First-principles data

Compound	Symmetry	Case	Theory	Remark	Formation energy [eV]
MgSc6SnN8	#111	neutral N vacancy defect (Vac(N)) (next to 3 Sc and 1 Sn), relative to the pure elements, supercell of 32 atoms	GGA-PBEsol	-	2.8
La4BiAsSe2	#10	neutral Se vacancy defect (Vac(Se)) (site 1 of 2), relative to the pure elements, supercell of 32 atoms	GGA-PBEsol	-	4.6
PdAu3Cu2In3	#189	neutral interstitial N atom (N(i)), relative to the pure elements, supercell of 27 atoms	PET-MAD-S 1.6 (machine-learned potential)	-	2.0
Ag5Al	#65	neutral Ag vacancy defect (Vac(Ag)) (site 3 of 3), Ag-rich limit, 36-atom supercell	r²SCAN+rVV10	doubtful: it includes the strain energy of another functional's geometry	1.0
Zn6S3Se2Te	#8	neutral Te-on-Se antisite defect (Te(Se)) (site 1 of 2), relative to the pure elements, supercell of 36 atoms	GGA-PBEsol	-	0.8
In7GaSe6S2	#1	neutral Ga self-interstitial (Ga(i)), relative to the pure elements, supercell of 32 atoms	PBEsol+D3(BJ)	doubtful: it includes the strain energy of another functional's geometry	0.9
Y2H2BrI3	#156	neutral H vacancy defect (Vac(H)) (site 1 of 2), relative to the pure elements, supercell of 32 atoms	rev-vdW-DF2	-	1.1
SrLaAs2O8	#82	neutral O vacancy defect (Vac(O)) (site 2 of 2), relative to the pure elements, supercell of 24 atoms	GGA-PBEsol	-	-1.2
GaAlAsSb	#156	neutral Ga-on-Sb antisite defect (Ga(Sb)) (next to 4 Ga), relative to the pure elements, supercell of 36 atoms	r²SCAN+rVV10	doubtful: it includes the strain energy of another functional's geometry	1.2
CsNa2H3	Immm	neutral H vacancy (4-fold site), 30-atom cell, from the pure elements	GGA-PBEsol	-	1.0
TaNb2MoSe8	#25	neutral Se vacancy defect (Vac(Se)) (site 1 of 4), relative to the pure elements, supercell of 24 atoms	PET-MAD-S 1.6 (machine-learned potential)	doubtful: it includes the strain energy of another functional's geometry	2.6
Na2RuF6	#162	neutral Na vacancy defect (Vac(Na)), relative to the pure elements, supercell of 27 atoms	GGA-PBEsol	-	3.2